Computed values

Calculations on HfHCpCl adsorbed on Hf/N-terminated HfN(100) with rev-vdW-DF2 yield a maximum C–C bond distance in the adsorbate of 1.45 angstrom, a d(Hf–Cl) in the adsorbate of 2.49 angstrom and a d(Hf–H) in the adsorbate of 1.94 angstrom. With rev-vdW-DF2, we obtain for Ru(Me-amd)2(CO)2 adsorbed on Al-terminated RuAl(100) precovered with 13.6 H per nm² (1.61 nm² cell, Me-amd: N,N'-dimethylacetamidinate) a maximum C–C bond distance in the adsorbate of 1.51 angstrom, a length of the longest Ru-C bond within the adsorbed species of 1.98 angstrom and a length of the longest C-O bond within the adsorbed species of 1.28 angstrom.